Simulation summary

formula & case & theory & remark & result \\
\hline
Hf(NMe2)4 adsorbed on GaAs(110), with one OH on each top Ga and one H on each top As & coverage 0.74 per nm², reacted: HfC8H26N4 (with H2 from the surface, on O) & ωB97M-V//r2SCAN+rVV10 & not checked against measurements; the surface is metastable, as it has a lower form; other products may be lower & reactive adsorption energy from the gas (negative if exothermic) -4.28 eV \\
initially bare TiN(100), after 11.2 exchanges per nm² of N for 2 O & one impact of a neutral 25 eV Ar atom, incident along the normal, aimed at a point 0.1 Å from the highest Ti atom, on a line that passes 0.10 Å from Ti at the top and 1.69 Å from O 0.4 Å above the top, slab at 0 K & r2SCAN molecular dynamics & one trajectory, not a mean & kinetic energy of the atoms that stay (at the run's end, after 540 fs) 3.71 eV; gain in potential energy (at the run's end, after 540 fs) 4.33 eV; energy carried off by the damping that stands for the surrounding solid (at the run's end, after 540 fs) 13.92 eV \\
a-HfO2 (6.7 F/nm²) & surface F atom (bonded to Hf; accepting an H bond from O; 1.6 Å below the adsorbate-free surface's top heavy atom) beside intact adsorbed iPrOH, areal coverage of 0.84 per square nanometer & r2SCAN+rVV10 & one small patch, and a learned potential made the glass; the surface is metastable, as it has a lower form; a bond of the surface opens & bond length F-Hf 1.98 Å; hydrogen-bond length from H to its acceptor (accepted from O) 1.67 Å \\
a-Ga-Zn-O (cation ratio Ga:Zn = 5:1) & O atom (bonded to 3 Ga; 2.99 Å from the defect) at an O vacancy (charge 0; the missing O was bonded to 3 Ga; nearest metals Ga at 1.5 Å, Ga at 1.5 Å, Ga at 2.0 Å, Ga at 3.2 Å and Zn at 3.3 Å) & HSE06 on r2SCAN geometries & such values missed their lab check; a learned potential made the glass & quadrupole coupling C_Q of ¹⁷O 4.69 MHz \\